Crystal	System	Method	Remark	Result
methylated amorphous SiO2 with 2.8 × 10¹⁴ Si-CH3/cm² and 1.4 × 10¹⁴ OH/cm² (SiOCH model)	reaction C-H* + RuO4 → C-(RuO4·H)* at a full inhibitor layer of 1,3-dimethylimidazol-2-ylidene (bound by IMe + H* → C5H9N2*; 0.7 per nm²), 1.45 nm² cell	rev-vdW-DF2//r²SCAN+rVV10	not checked against measurements; an unconfirmed saddle; one patch of a glass that a learned potential made; the slab may have a lower form	E_TS relative to the separated reactants 0.76 eV; activation energy from the adsorbed state 1.11 eV; ΔE_TS, inhibited minus uninhibited surface, each at its best site -0.06 eV
clean Ru(0001) surface	reaction Ru(chd)(CO)3 → C9H7O3Ru* + H* (by C-H scission; Ru(chd)(CO)3 = tricarbonyl(1,3-cyclohexadiene)ruthenium) at a full inhibitor layer of butanal (bound by butanal → C4H7O* + ½ H2; 3.8 per nm²), 1.57 nm² cell	r²SCAN+rVV10	not checked against measurements; the inhibitors move aside, over an unknown barrier	E_TS relative to the separated reactants 0.55 eV; activation energy from the adsorbed state 1.30 eV; ΔE_TS, inhibited minus uninhibited surface, each at its best site 3.53 eV
amorphous Si3N4, surface groups: 4.3 NH2/nm² + 4.3 NH/nm²	reaction [C11H19O2]* + HfCl4 → Cl* + [C11H19O2]HfCl3 at a full inhibitor layer of 2,2,6,6-tetramethyl-3,5-heptanedione (enol) (bound by Hthd + NH2* → C11H19O2* + NH3; 1.7 per nm²), 1.16 nm² cell	HSE06-D3(BJ)//r²SCAN+rVV10	not checked against measurements; from a constrained structure, not a true saddle; its edge-sharing tetrahedra may be unusually reactive; one patch of a glass that a learned potential made; the slab has a lower form	E_TS relative to the separated reactants 2.75 eV; activation energy from the adsorbed state 3.24 eV
amorphous Al2O3 with 7.2 OH per nm²	reaction O-H* + AlMe2(OiPr) → O-AlMe2* + iPrOH (AlMe2(OiPr) = isopropoxodimethylaluminium) at a full inhibitor layer of acetic acid (bound by AcOH + OH* → C2H3O2* + H2O; 5.4 per nm²), 1.11 nm² cell	optB88-vdW//r²SCAN+rVV10	not checked against measurements; one patch of a glass that a learned potential made; the reference layer relaxed to a lower form; the slab has a lower form	E_TS relative to the separated reactants 1.01 eV; activation energy from the adsorbed state 2.54 eV; ΔE_TS, inhibited minus uninhibited surface, each at its best site 3.42 eV; reaction energy before product desorption, relative to the separated reactants 0.59 eV; reaction energy from the separated reactants to the separated products 0.54 eV
clean W(110) surface	reaction Hf(NMe2)4 → C8H23HfN4* + H* (by C-H scission; Hf(NMe2)4 = tetrakis(dimethylamido)hafnium) at a full inhibitor layer of benzaldehyde (bound by benzaldehyde → C7H5O* + ½ H2; 2.0 per nm²), less one molecule per cell,, 1.48 nm² cell	optB88-vdW//r²SCAN+rVV10	not checked against measurements	E_TS relative to the separated reactants -1.13 eV; activation energy from the adsorbed state 0.80 eV; ΔE_TS, inhibited minus uninhibited surface, each at its best site 1.80 eV; reaction energy before product desorption, relative to the separated reactants -2.44 eV
amorphous HfO2 with 6.7 OH/nm²	reaction O-H* + HfCp(NMe2)3 → O-Hf(C5H5)(NMe2)2* + HNMe2 (HfCp(NMe2)3 = (cyclopentadienyl)tris(dimethylamido)hafnium) at a full inhibitor layer of ethanethiol (bound by EtSH + OH* → C2H5S* + H2O; 3.3 per nm²), less one molecule per cell,, 1.19 nm² cell	optB88-vdW//r²SCAN+rVV10	not checked against measurements; a lower path may exist; one patch of a glass that a learned potential made	E_TS relative to the separated reactants -0.05 eV; activation energy from the adsorbed state 1.45 eV; ΔE_TS, inhibited minus uninhibited surface, each at its best site 1.68 eV
amorphous TiO2 with 4.1 OH/nm²	reaction MoCl5 → MoCl4* + Cl* at a full inhibitor layer of bis(dimethylamino)dimethylsilane (bound by SiMe2(NMe2)2 + H* → SiC4H12N* + C2H7N; 2.0 per nm²), less one molecule per cell,, 1.46 nm² cell	optB88-vdW//r²SCAN+rVV10	not checked against measurements; from a constrained structure, not a true saddle; one patch of a glass that a learned potential made	E_TS relative to the separated reactants -1.20 eV; activation energy from the adsorbed state 0.35 eV; ΔE_TS, inhibited minus uninhibited surface, each at its best site 0.09 eV
clean Mo(110) surface	reaction AlMe2(OiPr) → AlMe(OiPr)* + Me* (AlMe2(OiPr) = isopropoxodimethylaluminium), 1.12 nm² cell	r²SCAN+rVV10	this method missed its lab check on barriers; a higher saddle may lie on the way	E_TS relative to the separated reactants -2.96 eV; maximum activation energy from any minimum along the reaction path 0.09 eV
bare TiN(100)	reaction MoO2Cl2 → MoO2Cl* + Cl* at a full inhibitor layer of acetylacetone (enol) (bound by Hacac → C5H7O2* + ½ H2; 3.4 per nm²), 1.78 nm² cell	optB88-vdW//r²SCAN+rVV10	not checked against measurements	E_TS relative to the separated reactants 0.34 eV; ΔE_TS, inhibited minus uninhibited surface, each at its best site 3.82 eV; reaction energy before product desorption, relative to the separated reactants -0.87 eV
clean Cu(111) surface	reaction C5H7O2* + H2 → Hacac + H* at a full inhibitor layer of acetylacetone (enol) (bound by Hacac → C5H7O2* + ½ H2; 2.7 per nm²), 1.48 nm² cell	r²SCAN+rVV10	this method missed its lab check on layers' densities and losses	E_TS relative to the separated reactants 0.47 eV; maximum activation energy from any minimum along the reaction path 0.45 eV; reaction energy before product desorption, relative to the separated reactants -0.01 eV; reaction energy from the separated reactants to the separated products 0.60 eV; by-product desorption energy 0.60 eV